Computed values

Compound & Space group & Functional & Remark & Magnetic moment [μB/atom] \\
\hline
zinc hafnium nitride Zn4HfN4 & Cmcm & r2SCAN & - & 0.00 \\
Ba3Zn2O5 & Fmm2 & r2SCAN & - & 0.00 \\
lanthanum zirconium nitride La3ZrN4 & C2/m & r2SCAN & - & 0.00 \\
ordered Hf0.5Zr0.5O2 & P-4m2 & HSE06 & - & 0.00 \\
LiCo2O4 & C2/c & r2SCAN+U & - & 0.00 \\
copper tin oxide Cu2SnO5 & P2_1/c & r2SCAN+rVV10 & - & 0.00 \\
Sr2SbI & R-3m & r2SCAN & - & 0.00 \\
nickel gallium fluoride NiGaF5 & C2/c & r2SCAN+U & - & 0.00 \\
niobium selenide Nb2Se5 & P2_1/m & r2SCAN+rVV10 & the magnetic order is undecided & 0.13 \\
Ga2SiTe5 & C2 & r2SCAN+rVV10 & - & 0.00 \\
Sc3WN5 & C2/m & r2SCAN & - & 0.00 \\
Ni3Pt4 intermetallic & Immm & r2SCAN & - & 0.60 \\